Relaxed structures from a DFT study of these cases:
- an O vacancy with added 2 H near the interface of amorphous ZrO2 on amorphous Al2O3
- an O vacancy near the interface of amorphous ZrO2 on amorphous Al2O3

They can include metastable forms and reference structures, such as a clean host or a free molecule. Learned potentials proposed many of the starting structures, and made any amorphous part.

A periodic cell (Al52H2O157Zr40, charge +1, net moment 1 μB), relaxed in r2SCAN:
251
Lattice="11 0 0 0 11 0 0 0 23.5601" pbc="T T T"
O 0.691 4.501 0.131
Al 3.267 7.126 0.072
Zr 0.01 6.547 0.155
Zr 4.605 2.26 0.42
Zr 1.1 9.454 0.363
O 9.597 3.089 0.512
O 3.711 5.402 0.542
O 7.062 7.233 0.514
O 2.302 0.14 0.563
Zr 8.11 1.796 0.82
Zr 4.461 9.978 1.017
O 10.081 8.271 1.054
Zr 8.028 8.883 1.07
O 1.65 7.543 1.264
O 4.364 7.767 1.401
O 8.562 10.932 1.433
O 7.437 4.97 1.589
O 0.834 1.925 1.655
O 6.29 9.791 1.75
Zr 5.35 5.785 1.856
O 4.33 1.078 1.987
O 4.992 3.673 1.995
Zr 10.99 3.787 2.148
O 10.218 5.848 2.114
O 0.766 9.792 2.383
O 6.96 1.634 2.61
O 3.338 9.866 2.699
Zr 2.068 0.577 2.754
O 1.626 4.299 3.03
Zr 10.668 8.021 3.05
O 8.488 8.938 3.125
Zr 2.985 7.925 3.234
Zr 8.286 5.338 3.395
O 3.95 6.142 3.365
O 6.651 6.701 3.365
Zr 7.397 10.775 3.388
Zr 5.16 2.39 3.586
O 9.48 3.575 3.569
O 1.284 7.018 3.886
O 3.306 1.541 4.133
O 6.938 3.931 4.221
O 9.002 0.685 4.274
O 0.945 0.743 4.439
O 9.403 6.952 4.39
O 6.075 9.616 4.492
Zr 2.632 5.009 4.568
O 4.377 3.912 4.683
Zr 7.458 7.947 4.88
O 10.956 8.944 4.945
Zr 8.346 2.499 5.029
O 6.415 1.505 5.193
O 3.44 8.418 5.153
Zr 10.41 10.794 5.526
O 1.785 3.401 5.609
O 7.53 5.986 5.697
O 8.554 9.534 5.716
Zr 5.806 4.783 5.948
Zr 2.308 1.415 5.952
O 1.564 5.918 6.149
Zr 10.868 7.148 6.077
Zr 4.767 9.474 6.16
O 10.065 1.99 6.278
O 10.167 5.165 6.285
O 4.109 0.446 6.41
O 4.141 5.943 6.387
O 7.702 3.455 6.726
O 6.478 8.33 6.672
O 1.27 10.855 6.742
O 4.867 3.329 7.196
Zr 0.724 4.112 7.182
Zr 5.796 1.489 7.373
Zr 8.486 5.235 7.542
O 1.09 8.096 7.453
O 7.805 0.806 7.568
Zr 2.865 6.904 7.622
Zr 7.818 9.69 7.597
O 9.929 10.47 7.607
O 9.39 7.299 7.692
O 1.635 2.327 7.905
O 6.425 5.389 7.938
O 3.77 8.742 7.984
O 5.843 10.403 7.959
Zr 9.552 1.619 8.235
O 10.026 3.726 8.434
Zr 0.762 9.887 8.442
O 1.517 5.447 8.53
Zr 5.137 4.321 9.016
O 4.192 1.142 9.086
O 6.288 2.525 9.141
O 4.017 6.097 9.346
O 0.017 0.771 9.522
O 8.378 9.256 9.524
Zr 4.342 10.103 9.504
O 8.606 5.558 9.584
O 2.251 10.57 9.658
Zr 2.201 1.8 9.814
O 3.275 3.656 9.787
Zr 9.492 7.423 9.903
O 8.931 2.162 10.122
O 0.046 8.767 10.071
O 5.772 8.493 10.253
O 2.205 7.41 10.358
Zr 2.108 5.288 10.466
O 0.866 3.619 10.633
Zr 9.628 4.025 10.607
Zr 5.447 1.874 10.849
O 5.826 10.943 10.815
Zr 4.261 7.381 10.987
O 5.665 4.113 11.05
O 10.707 6.031 11.075
Zr 7.29 9.579 11.235
Zr 10.177 0.82 11.45
O 3.565 9.25 11.386
O 3.601 1.657 11.485
O 8.429 7.751 11.594
Zr 1.492 8.955 11.642
O 1.246 1.362 11.796
O 8.214 0.342 11.956
O 8.346 4.41 12.198
O 3.247 5.901 12.167
O 10.181 2.69 12.267
Al 0.888 3.118 12.385
Al 6.668 4.068 12.436
H 6.393 6.504 12.441
O 10.884 10.072 12.354
H 5.573 6.958 12.503
O 6.411 2.276 12.83
Al 2.705 1.184 12.942
Al 10.859 6.242 12.853
O 1.16 7.458 13.043
O 0.737 4.747 13.182
Al 7.779 7.335 13.241
O 7.111 9.055 13.223
O 2.081 10.45 13.441
Al 8.146 1.351 13.499
O 2.204 2.847 13.577
O 9.252 6.3 13.729
O 4.242 0.631 13.798
Al 2.826 6.57 13.802
O 9.806 0.742 13.898
O 6.693 4.661 14.08
O 3.565 8.198 14.134
Al 0.296 10.676 14.1
Al 8.502 4.597 14.216
Al 5.582 1.591 14.332
Al 3.582 10.009 14.437
O 8.632 2.83 14.456
O 6.981 0.524 14.612
O 4.444 5.903 14.627
Al 1.535 4.065 14.844
Al 6.875 9.76 14.835
O 6.846 7.279 14.934
O 0.835 1.185 15.121
Al 10.211 2.122 15.114
O 1.998 5.804 15.234
Al 4.952 7.573 15.178
Al 5.445 4.666 15.317
O 5.215 9.493 15.404
O 10.793 9.637 15.43
O 5.22 2.868 15.512
O 10.809 3.855 15.462
O 8.205 9.227 15.864
O 8.449 5.207 15.999
O 3.061 10.78 15.955
Al 2.18 1.318 16.247
O 2.375 3.174 16.181
Al 8.194 7.374 16.171
O 9.959 7.104 16.435
O 9.617 1.237 16.526
Al 10.238 5.199 16.629
Al 9.331 10.436 16.58
Al 0.057 8.462 16.718
O 4.341 7.378 16.837
Al 2.264 6.245 16.982
O 5.862 4.901 17.069
Al 4.338 10.325 17.189
Al 5.49 2.436 17.294
O 1.633 7.915 17.337
O 5.281 0.765 17.359
O 7.235 2.853 17.524
Al 7.647 4.648 17.522
O 0.72 5.5 17.529
O 7.337 7.186 17.716
Al 8.487 1.661 17.776
O 10.347 9.701 17.846
O 8.016 10.98 17.839
O 2.474 1.532 17.95
Al 2.53 3.377 17.969
Al 5.593 7.648 18.024
O 9.582 4.369 18.124
O 3.192 5.177 18.064
O 5.54 9.378 18.209
O 2.971 10.071 18.399
O 4.397 3.163 18.576
Al 4.897 4.982 18.64
Al 2.132 8.653 18.879
Al 6.906 10.222 18.932
O 1.154 3.541 19.135
Al 0.143 5.042 19.217
O 9.101 2.068 19.344
O 7.601 5.112 19.257
O 5.293 6.589 19.372
Al 2.661 0.499 19.463
Al 7.992 6.949 19.483
Al 10.681 10.375 19.451
O 9.724 6.851 19.666
O 7.652 8.831 19.736
O 0.836 0.634 19.754
Al 8.802 3.845 19.797
O 0.682 8.984 19.851
O 1.12 6.242 20.151
O 3.049 7.913 20.158
O 6.675 0.429 20.282
Al 0.972 2.309 20.395
O 5.328 4.429 20.449
O 2.725 1.997 20.481
Al 3.955 3.21 20.58
Al 0 7.547 20.602
O 9.424 10.787 20.586
Al 8.236 1.284 20.735
O 10.252 4.245 20.741
O 3.728 10.63 20.764
Al 2.68 6.307 20.999
O 7.83 3.056 21.09
Al 5.684 6.074 21.19
O 7.244 6.934 21.201
O 2.962 4.524 21.338
Al 7.218 8.673 21.438
Al 3.942 8.874 21.385
Al 5.251 0.288 21.451
O 5.044 2.223 21.596
O 5.638 9.36 21.72
Al 6.351 3.462 21.854
O 4.296 6.951 21.945
O 0.405 2.398 22.095
O 0.039 8.066 22.305
Al 9.488 10.619 22.336
O 8.416 0.996 22.505
Al 10.311 3.846 22.547
O 6.324 5.064 22.618
O 1.92 6.346 22.648
O 8.377 9.277 22.615
O 9.378 5.495 22.939
O 3.078 8.92 23.034
Al 2.456 4.541 23.107
O 0.023 10.953 23.085
O 5.085 0.361 23.228
O 2.722 2.769 23.428
Al 1.238 1.521 23.482
O 6.557 2.703 23.513
Al 7.713 5.694 23.514

A periodic cell (Al52H2O157Zr40, charge +1, net moment 1 μB), relaxed in r2SCAN:
251
Lattice="11 0 0 0 11 0 0 0 23.5601" pbc="T T T"
O 0.69 4.498 0.132
Al 3.266 7.123 0.079
Zr 0.005 6.547 0.152
Zr 4.609 2.24 0.415
Zr 1.099 9.451 0.37
O 9.596 3.081 0.511
O 3.71 5.398 0.546
O 7.06 7.236 0.511
O 2.3 0.135 0.572
Zr 8.116 1.776 0.823
O 10.08 8.276 1.043
Zr 4.467 9.97 1.042
Zr 8.02 8.897 1.065
O 1.647 7.536 1.273
O 4.359 7.761 1.413
O 8.58 10.921 1.431
O 7.428 4.969 1.584
O 0.836 1.925 1.657
O 6.296 9.801 1.765
Zr 5.34 5.776 1.862
O 4.331 1.058 1.987
O 4.99 3.655 1.996
Zr 10.992 3.788 2.146
O 10.203 5.851 2.109
O 0.756 9.792 2.389
O 6.956 1.602 2.603
O 3.328 9.853 2.724
Zr 2.072 0.579 2.756
O 1.616 4.306 3.049
Zr 10.636 8.039 3.045
O 8.489 8.92 3.118
Zr 2.961 7.914 3.251
Zr 8.287 5.329 3.38
O 3.93 6.13 3.366
O 6.639 6.685 3.374
Zr 7.417 10.762 3.446
Zr 5.174 2.368 3.578
O 9.485 3.583 3.565
O 1.24 7.043 3.916
O 3.292 1.572 4.113
O 9.061 0.723 4.209
O 6.94 3.915 4.213
O 9.384 6.944 4.393
O 0.969 0.735 4.46
O 6.038 9.555 4.462
Zr 2.653 4.977 4.585
O 4.396 3.892 4.688
Zr 7.448 7.929 4.871
Zr 8.349 2.496 5.018
O 10.899 8.954 4.958
O 6.47 1.442 5.167
O 3.412 8.361 5.187
Zr 10.403 10.82 5.516
O 1.793 3.383 5.628
O 8.463 9.652 5.646
O 7.515 5.973 5.71
Zr 2.335 1.403 5.96
Zr 5.818 4.749 5.961
Zr 10.89 7.135 6.046
O 1.577 5.899 6.148
Zr 4.769 9.445 6.141
O 4.15 0.414 6.299
O 10.039 1.97 6.284
O 10.166 5.161 6.284
O 4.149 5.906 6.405
O 7.689 3.45 6.718
O 6.493 8.309 6.667
O 1.295 10.856 6.768
O 4.855 3.272 7.189
Zr 0.714 4.111 7.186
Zr 5.768 1.44 7.404
O 1.087 8.084 7.44
Zr 8.475 5.239 7.539
O 7.786 0.804 7.644
Zr 2.874 6.907 7.613
Zr 7.812 9.69 7.575
O 9.922 10.452 7.581
O 9.375 7.313 7.663
O 1.574 2.325 7.913
O 5.824 10.367 7.933
O 6.412 5.326 7.966
O 3.763 8.739 7.994
Zr 9.55 1.611 8.252
O 9.998 3.731 8.43
Zr 0.748 9.871 8.438
O 1.512 5.458 8.534
O 4.018 1.054 8.884
Zr 5.097 4.248 9.015
O 6.193 2.46 9.215
O 4.028 6.082 9.348
O 10.993 0.741 9.528
O 8.379 9.254 9.502
Zr 4.315 10.118 9.505
O 8.598 5.581 9.582
Zr 2.234 1.785 9.776
O 3.223 3.663 9.798
O 2.198 10.481 9.769
Zr 9.486 7.44 9.883
O 8.928 2.168 10.141
O 0.059 8.73 10.061
O 2.273 7.432 10.317
O 5.794 8.45 10.267
Zr 2.081 5.308 10.457
O 0.835 3.653 10.612
Zr 9.624 4.043 10.604
O 5.854 10.967 10.683
Zr 4.286 7.34 10.975
Zr 5.635 1.913 11.085
O 5.63 4.142 11.063
O 10.72 6.046 11.057
Zr 7.281 9.596 11.203
O 3.721 1.607 11.443
O 3.627 9.207 11.415
Zr 10.177 0.858 11.468
O 8.455 7.797 11.6
Zr 1.531 9.001 11.594
O 1.302 1.407 11.759
O 8.219 0.332 11.954
O 8.308 4.462 12.149
O 3.341 5.939 12.173
O 10.203 2.738 12.279
Al 6.61 4.806 12.293
H 6.396 6.513 12.276
O 10.924 10.105 12.325
Al 0.921 3.141 12.36
Al 10.87 6.254 12.836
Al 2.765 1.202 12.904
O 6.476 2.151 12.924
O 1.19 7.463 13.007
O 0.811 4.782 13.149
Al 7.801 7.408 13.234
O 6.973 9.068 13.182
O 2.112 10.466 13.407
Al 8.118 1.356 13.517
O 2.246 2.857 13.552
O 9.239 6.253 13.688
O 4.268 0.628 13.816
Al 2.816 6.588 13.793
O 9.825 0.759 13.864
H 9.428 8.649 13.915
O 6.678 4.671 14.043
O 3.606 8.197 14.102
Al 0.324 10.695 14.078
Al 8.469 4.554 14.169
Al 5.622 1.554 14.396
Al 3.595 10.01 14.425
O 8.647 2.823 14.472
O 4.456 5.902 14.616
O 7.03 0.486 14.7
Al 1.569 4.067 14.83
Al 6.866 9.73 14.841
O 6.862 7.296 14.901
O 0.85 1.188 15.107
Al 10.227 2.125 15.1
O 2.012 5.812 15.232
Al 4.957 7.564 15.179
Al 5.45 4.65 15.301
O 10.841 3.856 15.433
O 5.209 9.483 15.431
O 10.803 9.628 15.389
O 5.234 2.864 15.528
O 8.206 9.207 15.873
O 3.051 10.76 15.946
O 8.447 5.207 15.976
Al 2.195 1.312 16.236
O 2.395 3.171 16.17
Al 8.208 7.338 16.154
O 9.977 7.095 16.405
O 9.627 1.231 16.512
Al 10.246 5.185 16.603
Al 9.315 10.437 16.575
Al 0.066 8.46 16.697
O 4.349 7.369 16.836
Al 2.267 6.239 16.983
O 5.867 4.899 17.058
Al 4.345 10.307 17.175
O 5.274 0.76 17.333
Al 5.495 2.43 17.301
O 1.638 7.913 17.329
O 7.24 2.847 17.526
Al 7.654 4.643 17.508
O 0.721 5.492 17.519
O 7.345 7.173 17.702
Al 8.5 1.663 17.766
O 10.361 9.706 17.817
O 8.024 10.98 17.839
O 2.476 1.527 17.941
Al 2.534 3.371 17.964
Al 5.604 7.643 18.021
O 9.581 4.357 18.101
O 3.196 5.171 18.062
O 5.549 9.373 18.208
O 2.98 10.064 18.393
O 4.401 3.157 18.576
Al 4.904 4.977 18.633
Al 2.136 8.648 18.874
Al 6.917 10.212 18.932
O 1.154 3.535 19.127
Al 0.142 5.039 19.207
O 7.606 5.103 19.246
O 9.11 2.06 19.338
O 5.301 6.584 19.368
Al 10.685 10.371 19.435
Al 2.666 0.494 19.455
Al 7.998 6.935 19.475
O 0.841 0.628 19.747
O 9.731 6.834 19.651
O 7.663 8.817 19.727
Al 8.802 3.836 19.787
O 0.677 8.975 19.834
O 1.124 6.233 20.146
O 3.047 7.909 20.159
O 6.678 0.42 20.278
Al 0.973 2.305 20.389
O 5.33 4.423 20.446
O 2.728 1.994 20.472
Al 3.958 3.205 20.58
Al 0.002 7.538 20.592
O 9.428 10.778 20.574
Al 8.24 1.276 20.729
O 10.25 4.239 20.734
O 3.726 10.624 20.764
Al 2.68 6.301 21.001
O 7.829 3.047 21.081
Al 5.685 6.067 21.189
O 7.25 6.922 21.196
O 2.963 4.518 21.341
Al 5.252 0.275 21.448
Al 7.223 8.661 21.431
Al 3.941 8.868 21.388
O 5.044 2.214 21.597
O 5.642 9.35 21.703
Al 6.355 3.451 21.856
O 4.297 6.944 21.945
O 0.408 2.395 22.092
O 0.038 8.058 22.295
Al 9.495 10.609 22.326
O 8.425 0.989 22.498
Al 10.309 3.84 22.544
O 6.324 5.055 22.616
O 8.378 9.272 22.606
O 1.921 6.342 22.651
O 9.376 5.49 22.937
O 3.08 8.914 23.04
Al 2.456 4.535 23.109
O 0.031 10.946 23.075
O 5.079 0.339 23.226
O 2.726 2.762 23.43
Al 1.238 1.517 23.483
O 6.559 2.687 23.513
Al 7.709 5.697 23.509

A periodic cell (Al52H2O157Zr40, charge +1, net moment 1 μB), relaxed in r2SCAN:
251
Lattice="11 0 0 0 11 0 0 0 23.5601" pbc="T T T"
O 0.714 4.514 0.106
Zr 0.017 6.543 0.175
Zr 1.109 9.472 0.32
Zr 4.606 2.24 0.43
O 2.309 0.143 0.507
O 9.606 3.083 0.509
O 3.827 5.361 0.491
O 6.984 7.193 0.517
Zr 8.102 1.793 0.815
O 9.91 8.186 0.994
Zr 7.941 8.872 1.039
Zr 4.414 9.996 1.033
O 1.396 7.616 1.435
O 4.322 7.729 1.427
O 8.519 10.916 1.388
O 0.84 1.925 1.629
O 7.439 4.928 1.58
O 6.228 9.781 1.766
Zr 5.382 5.726 1.903
O 4.303 1.02 1.986
O 4.981 3.62 2.034
O 10.192 5.769 2.083
Zr 10.99 3.784 2.152
O 0.582 9.928 2.264
O 6.927 1.599 2.573
O 3.181 9.8 2.65
Zr 2.002 0.576 2.75
Zr 10.62 8.13 2.935
O 1.643 4.29 3.016
O 8.465 8.941 3.093
Zr 2.946 7.841 3.212
Zr 8.318 5.314 3.381
O 3.93 6.065 3.362
O 6.663 6.657 3.362
Zr 7.384 10.757 3.4
Zr 5.154 2.306 3.6
O 9.517 3.564 3.608
O 1.181 7.021 3.942
O 3.245 1.564 4.101
O 9.005 0.668 4.243
O 6.964 3.907 4.223
O 9.417 6.947 4.329
O 0.94 0.703 4.474
O 6.066 9.552 4.458
Zr 2.708 4.849 4.582
O 4.429 3.819 4.74
O 10.942 9.012 4.833
Zr 7.473 7.913 4.872
Zr 8.337 2.476 5.039
O 3.402 8.333 5.093
O 6.448 1.437 5.151
O 1.732 3.319 5.61
Zr 10.359 10.791 5.55
O 7.547 5.963 5.723
O 8.511 9.517 5.732
Zr 0.114 7.12 5.775
Zr 2.308 1.347 5.977
Zr 5.856 4.71 6.007
O 1.685 5.817 6.111
Zr 4.762 9.369 6.111
O 4.152 0.337 6.22
O 10.032 1.935 6.291
O 10.205 5.388 6.446
O 4.207 5.881 6.421
O 6.443 8.234 6.626
O 7.759 3.463 6.727
O 1.27 10.806 6.79
O 4.896 3.195 7.204
Zr 0.692 4.092 7.198
Zr 5.745 1.308 7.368
O 1.012 7.992 7.39
O 7.763 0.718 7.598
Zr 8.459 5.288 7.595
O 9.897 10.396 7.603
Zr 2.89 6.806 7.652
Zr 7.827 9.488 7.663
O 1.561 2.31 7.903
O 3.7 8.671 7.928
O 5.802 10.259 7.927
O 6.406 5.244 8.01
O 8.9 7.517 7.955
Zr 9.475 1.583 8.25
O 9.993 3.71 8.414
Zr 0.68 9.777 8.433
O 1.521 5.4 8.525
O 3.902 0.919 8.76
Zr 5.1 4.123 9.057
O 6.134 2.253 9.214
O 4.033 5.959 9.359
O 10.923 0.714 9.53
Zr 4.237 10.016 9.454
O 8.604 5.529 9.625
Zr 2.25 1.727 9.738
O 8.428 9.477 9.724
O 3.199 3.596 9.807
O 2.125 10.386 9.78
Zr 9.367 7.45 9.982
O 8.874 2.197 10.126
O 0.023 8.665 10.078
O 5.798 8.386 10.159
O 2.294 7.397 10.271
Zr 2.113 5.288 10.464
O 0.79 3.703 10.625
Zr 9.637 4.047 10.616
O 5.742 10.82 10.656
O 5.721 3.934 11.028
Zr 4.345 7.287 10.996
Zr 5.79 1.735 11.105
O 10.65 6.078 11.102
Zr 7.177 9.553 11.255
Zr 10.091 0.829 11.44
O 3.813 1.544 11.376
O 3.63 9.174 11.412
Zr 1.537 8.988 11.549
O 8.163 7.64 11.608
O 1.321 1.415 11.692
O 7.97 0.558 11.945
O 8.357 4.448 12.247
O 3.273 5.909 12.194
H 5.99 6.36 12.17
O 10.199 2.667 12.27
Al 0.908 3.12 12.337
O 10.886 10.117 12.313
Al 6.636 4.243 12.445
H 5.652 7.155 12.569
Al 2.796 1.225 12.823
Al 10.891 6.27 12.852
O 6.421 2.43 13.019
O 1.199 7.477 13.004
O 0.736 4.75 13.171
Al 7.855 7.478 13.345
O 7.315 9.208 13.308
O 2.108 10.518 13.372
O 2.262 2.872 13.502
Al 8.112 1.449 13.556
O 9.284 6.389 13.745
O 4.29 0.684 13.791
Al 2.817 6.637 13.8
O 9.757 0.751 13.88
O 6.72 4.818 14.1
Al 0.306 10.723 14.051
Al 8.521 4.659 14.208
O 3.533 8.259 14.179
Al 3.574 10.064 14.4
Al 5.571 1.655 14.456
O 8.662 2.902 14.494
O 4.449 5.982 14.642
O 6.994 0.617 14.715
Al 1.556 4.089 14.797
O 6.878 7.347 14.922
Al 6.919 9.857 14.903
O 0.833 1.238 15.059
Al 10.229 2.169 15.096
O 1.993 5.834 15.22
Al 4.949 7.652 15.174
Al 5.466 4.764 15.335
O 5.238 9.549 15.384
O 10.823 9.691 15.406
O 10.839 3.899 15.462
O 5.214 2.984 15.552
O 8.232 9.265 15.922
O 3.046 10.805 15.925
O 8.471 5.274 16.006
O 2.38 3.199 16.144
Al 2.175 1.349 16.205
Al 8.232 7.406 16.188
O 9.998 7.15 16.43
O 9.659 1.289 16.523
Al 10.259 5.23 16.625
Al 9.372 10.492 16.576
Al 0.089 8.514 16.695
O 4.385 7.457 16.842
Al 2.246 6.27 16.965
O 5.891 4.974 17.085
Al 4.352 10.353 17.146
O 5.269 0.823 17.229
Al 5.501 2.491 17.301
O 1.657 7.952 17.326
O 7.247 2.902 17.542
Al 7.669 4.702 17.534
O 0.72 5.547 17.55
O 7.372 7.211 17.723
O 8.045 0.044 17.83
Al 8.523 1.723 17.765
O 10.386 9.748 17.833
O 2.455 1.557 17.916
Al 2.526 3.402 17.939
O 3.196 5.212 18.027
Al 5.634 7.7 18.026
O 9.583 4.396 18.116
O 5.58 9.441 18.186
O 3.003 10.102 18.385
O 4.385 3.193 18.554
Al 4.888 5.026 18.621
Al 2.156 8.685 18.867
Al 6.953 10.258 18.916
O 1.16 3.58 19.119
Al 0.145 5.084 19.233
O 9.143 2.091 19.341
O 7.628 5.152 19.279
Al 2.657 0.537 19.435
O 5.309 6.626 19.357
Al 8.042 6.979 19.476
Al 10.693 10.4 19.451
O 0.841 0.663 19.744
O 9.773 6.865 19.66
O 7.702 8.866 19.702
Al 8.813 3.863 19.796
O 0.703 9.009 19.846
O 1.131 6.25 20.208
O 3.051 7.936 20.164
O 6.685 0.459 20.259
Al 0.966 2.344 20.375
O 5.321 4.447 20.41
O 2.724 2.033 20.452
Al 3.953 3.24 20.567
Al 0.029 7.579 20.616
O 9.431 10.799 20.587
Al 8.255 1.3 20.717
O 10.262 4.256 20.74
O 3.715 10.669 20.758
Al 2.696 6.328 21.02
O 7.826 3.057 21.06
Al 5.753 6.074 21.132
O 7.279 6.979 21.172
O 2.964 4.55 21.347
Al 5.254 0.316 21.433
Al 7.225 8.71 21.39
Al 3.947 8.929 21.354
O 5.038 2.237 21.579
O 5.644 9.39 21.65
Al 6.358 3.454 21.842
O 4.37 6.952 21.897
O 0.412 2.409 22.081
O 0.09 8.088 22.32
Al 9.468 10.632 22.345
O 8.41 1.019 22.489
Al 10.321 3.854 22.549
O 6.388 5.065 22.547
O 8.344 9.296 22.599
O 2.008 6.401 22.73
O 9.384 5.499 22.933
O 3.134 8.894 23.037
Al 2.485 4.548 23.118
O 0.02 10.958 23.056
O 5.081 0.351 23.216
O 2.737 2.774 23.424
Al 1.245 1.529 23.458
O 6.543 2.708 23.505
Al 7.721 5.685 23.518
Al 3.502 7.087 23.517
